Within DFT-r2SCAN, a (110)-oriented slab of RbScO2 (about 10 Å thick (on the ordered crystal's own axes), with Cs for the outermost Rb) is found to have an E_vac − E_CBM of 1.09 eV.
Within DFT-PBEsol, the (11-20) surface of MgHgTe2 (space group P3m1) (6.9 Å film) is found to have an E_vac − E_CBM of 3.76 eV.
Within SCAN, the (001) face of Li2O (space group P4_2/mnm, no. 136) (18.4 Å film) is found to have an E_vac − E_CBM of 1.47 eV.
The (11-20) face of LiBaInCl6 (space group P312, no. 149) (6.6 Å film) was studied in DFT-HSE06, where its E_vac − E_CBM equals 3.61 eV.
A nanosheet of Be2H3BO5 (space group P1, no. 1) (1 layer) was studied in r2SCAN+D3(BJ) (remark: doubtful), where its E_vac − E_CBM equals 0.52 eV.
Within HISS, a nanosheet of As2S2Se (space group P2_1/c, no. 14) (2 layers) is found to have an E_vac − E_CBM of 3.59 eV.
The (010) face of HgZn2Te3 (space group Cc, no. 9) (19.8 Å film) was studied in r2SCAN-L, where its E_vac − E_CBM equals 4.04 eV.
Within HISS, the (010) face of ordered In0.5Ga0.5S (space group P2_1/m, no. 11) (11.0 Å film) is found to have an E_vac − E_CBM of 3.43 eV.
Within DFT-PBEsol, the (100) face of B2NP (space group Pmn2_1, no. 31) (10.0 Å film) is found to have an E_vac − E_CBM of 4.20 eV.
Within mBEEF, the (010) face of ordered InP0.2As0.8 (space group Imm2, no. 44) (10.7 Å film) is found to have an E_vac − E_CBM of 4.23 eV.
Within DFT (LDA), the (001) surface of K2TlBr3 (space group Immm) (13.9 Å film) is found to have an E_vac − E_CBM of 1.92 eV.
The (100) face of ordered SnS0.2Se0.8 (space group I4/mmm, no. 139) (4.2 Å film) was studied in DFT (LDA), where its E_vac − E_CBM equals 3.99 eV.
Within DFT (LDA), the (11-20) face of RbScTe2 (space group R-3m, no. 166) (4.3 Å film) is found to have an E_vac − E_CBM of 3.27 eV.
The (100) surface of ZrPbO4 (space group I41md) (10.4 Å film) was studied in DFT-PBEsol, where its E_vac − E_CBM equals 6.64 eV.
The (001) face of Ra2PdO3 (space group Immm, no. 71) (13.5 Å film) was studied in HSE12s (remark: doubtful: this k-mesh is coarse for a metal), where its E_vac − E_CBM equals 1.09 eV.
The (100) face of PbSnSe2 (space group P4/nmm, no. 129) (6.5 Å film) was studied in DFT-HSE06, where its E_vac − E_CBM equals 3.88 eV.
The (001) face of Cs2PaF7 (space group C2/c, no. 15) (10.4 Å film) was studied in DFT-PBEsol, where its E_vac − E_CBM equals 3.60 eV.
A nanosheet of WSTe (space group R3m, no. 160) (4 layers) was studied in MGGAC (remark: doubtful), where its E_vac − E_CBM equals 3.23 eV.
Within DFT-HSE06, the (010) face of AgAlS2 (space group Pna2_1, no. 33) (3.9 Å film) is found to have an E_vac − E_CBM of 3.12 eV.
A nanosheet of ZrSe2I2 (space group C2/m, no. 12) (1 layer) was studied in r2SCAN+D3(BJ), where its E_vac − E_CBM equals 4.42 eV.
The (010) face of SrZrO3 (space group C2/c, no. 15) (10.0 Å film) was studied in optB88-vdW, where its E_vac − E_CBM equals 1.33 eV.
Within DFT-PBEsol, the (11-20) face of LiSn3BiTe5 (space group R3m, no. 160) (4.4 Å film) is found to have an E_vac − E_CBM of 3.77 eV.
The (010) face of Cs4RhO4 (space group C2/m, no. 12) (9.9 Å film) was studied in DFT-HSE06, where its E_vac − E_CBM equals 2.26 eV.
Within DFT-PBEsol, the (11-20) face of LiMgH3 (space group R-3, no. 148) (5.0 Å film) is found to have an E_vac − E_CBM of 2.23 eV.